Simulation summary

α-quartz SiO2(0001) surface with a coverage of 9.7 F per nm², etch step (*O)2SiF2 + CF3(g) → (*O)SiF2(CF3) + *O• (CF3• breaking the Si-O back bond, from the Si side), 1.44 nm² surface cell by HSE06-D3(BJ)//r²SCAN+rVV10 (remark: not checked against measurements) -> E_ads of the reactant prior to reaction (more negative = stronger binding) -0.11 eV, reaction energy from the separated reactants to the product 2.63 eV
unpassivated Si(111)-2×2 with adatoms and rest atoms, etch step CH3Cl(g) → CH3 (on 1 Si) + Cl (on 1 Si) (CH3Cl breaking its C-Cl bond), 1.54 nm² surface cell by rev-vdW-DF2//r²SCAN+rVV10 (remark: not checked against measurements) -> E_ads of the reactant prior to reaction (more negative = stronger binding) -0.36 eV, reaction energy from the separated reactants to the product -3.12 eV
fluorinated α-phase Al2O3(0001) with 10.2 F per square nanometre, ligand transfer F* + GeCl4 → Cl* + GeFCl3, which hands Cl to a top Al atom (originally bonded to 2 O and 2 F), 1.37 nm² surface cell by RPBE//r²SCAN+rVV10 (remark: not checked against measurements; the starting site has a lower form) -> E_ads of the reactant prior to reaction (more negative = stronger binding) 0.55 eV, net reaction energy including product desorption, relative to the separated reactants 0.35 eV, reaction energy from the separated reactants to the adsorbed products, before desorption 0.77 eV, E_des of the gaseous product -0.42 eV
β-Si3N4(0001) with NH2 and NH coverages of 6.0 and 6.0 nm⁻², etch step (*N)2(*NH)ZrF + HF(g) → (*N)2ZrF2···*NH2 (HF adding across the Zr-N back bond (to *NH); Zr in place of the reacting Si atom; the site also has a dative bond to *NH), 1.50 nm² surface cell by rev-vdW-DF2//r²SCAN+rVV10 (remark: not checked against measurements) -> E_ads = E(surface + reactant) − E(surface) − E(reactant) -0.74 eV, reaction energy from separated reactants to product -1.57 eV
otherwise H-covered Ge(001)-2×1, reaction Si2Cl6(g) → SiCl3* + SiCl3* (dissociative adsorption) at the two atoms of one dimer (bare Ge and bare Ge), 2.56 nm² cell by rev-vdW-DF2//r²SCAN+rVV10 (remark: not checked against measurements) -> adsorption energy before reaction, E(adsorbed) − E(separated) -0.47 eV